Calculated properties

formula	case	theory	remark	reaction energy (each species adsorbed separately) [eV]
reaction Al(hfac)I2* → Al(hfac)I* + I* on Al-terminated θ-CuAl2(001)	hfac: hexafluoroacetylacetonate	rev-vdW-DF2	this method puts whole depositions too far uphill; an adsorbate has partly split	-0.19